According to transition-state theory on HSE06-D3(BJ)//r2SCAN+rVV10, the etch step (*Ge)3GeBr + H2O(g) → (*Ge)3Ge(OH) + HBr(g) (H2O replacing Br) on Ge(111), with one Br on each top Ge atom (1.25 nm² cell) (remark: r2SCAN+rVV10 missed its lab check on barriers) has a log10 r (r in s⁻¹ per free site) from the gas phase at 1 Torr, 25 °C of -19.6, a log10 r (r in s⁻¹ per free site) from the gas phase at 1 Torr, 250 °C of -10.7, a log10 r (r in s⁻¹ per free site) from the gas phase at 1 Torr, 600 °C of -5.9 and a log10 of the rate constant (s⁻¹) from the adsorbed state at 25 °C of -12.6.
According to transition-state theory on RPBE//r2SCAN+rVV10, the reaction CBr4(g) → CBr3* + Br* (dissociative adsorption) at two atoms of one trimer (bare As and bare As) on (2×2) reconstruction of clean GaAs(111)B (1.66 nm² simulation cell) (remark: r2SCAN+rVV10 missed its lab check on barriers; a structure isn't fully relaxed; the path was followed in a higher electronic state) has a log10 r (r in s⁻¹ per free site), from the gas phase at 1 Torr and 400 °C of -11.6, a log10 r (r in s⁻¹ per free site), from the gas phase at 1 Torr and 550 °C of -9.1 and a log10 r (r in s⁻¹ per free site), from the gas phase at 1 Torr and 700 °C of -7.3.
At the transition-state theory on HSE06-D3(BJ)//r2SCAN+rVV10 level, the reaction Y-O-H* + SiCl4 → Y-O-SiCl3* + HCl (next cycle's ligand exchange; following O-H* + YCp3 → O-Y(C5H5)2* + CpH and then O-Y(C5H5)2* + H2O → O-Y(C5H5)(OH)* + CpH and then O-Y(C5H5)(OH)* + H2O → O-Y(OH)2* + CpH; the grafted Y is bonded to three O and one OH of the surface) on (101)-oriented alpha-cristobalite SiO<sub>2</sub> with a silanol number of 4.9 OH/nm2 (all single silanols) (computational cell spanning 1.63 nm^2) (remark: r2SCAN+rVV10 missed its lab check on barriers; a barrierless path may exist; a higher saddle may lie on the way; a surface group had already gained or lost an atom, unlike in the equation; the starting fragment isn't quite the equation's) shows a log10 of the barrier-crossing rate in s⁻¹ per vacant site from the gas phase at 200 °C and 1 Torr of 4.5, a log10 of the barrier-crossing rate in s⁻¹ per vacant site from the gas phase at 300 °C and 1 Torr of 3.8, a log10 of the barrier-crossing rate in s⁻¹ per vacant site from the gas phase at 400 °C and 1 Torr of 3.4, a log10 of the rate constant (s⁻¹) for reaction from the adsorbed state at 100 °C of 4.5, a log10 of the rate constant (s⁻¹) for reaction from the adsorbed state at 200 °C of 6.4 and a log10 of the rate constant (s⁻¹) for reaction from the adsorbed state at 300 °C of 7.6.
According to transition-state theory on HSE06-D3(BJ)//r2SCAN+rVV10, the etch step CH3F(g) → CH3 (on 1 Si) + F (on 1 Si) (CH3F breaking its C-F bond) on Si(111)-(2×2) adatom and rest-atom structure, clean (in-plane supercell area: 1.54 nm2) (remark: not checked against measurements) has a log10 r (r in s⁻¹ per free site) from the gas phase at 1 Torr, 25 °C of -5.4, a log10 r (r in s⁻¹ per free site) from the gas phase at 1 Torr, 250 °C of -2.3, a log10 r (r in s⁻¹ per free site) from the gas phase at 1 Torr, 600 °C of -0.4, a log10 of the rate constant (s⁻¹) from the adsorbed state at 25 °C of 0.2, a log10 of the rate constant (s⁻¹) from the adsorbed state at 250 °C of 4.7 and a log10 of the rate constant (s⁻¹) from the adsorbed state at 600 °C of 7.2.
According to transition-state theory on r2SCAN+rVV10, the etch step (*N)3Si(NH2) + HCl(g) → (*N)2SiCl(NH2) + *NH (HCl breaking the Si-N back bond) on β-Si3N4(10-10) with 4.5 NH2 and 4.5 NH per nm² (1.32 nm² cell) (remark: this method missed its lab check on barriers; a higher saddle may lie on the way; the saddle covers only a later part of the step) has a log₁₀ of the barrier-crossing rate (s⁻¹ per free site) from the gas phase at 600 °C and 1 Torr of -2.9.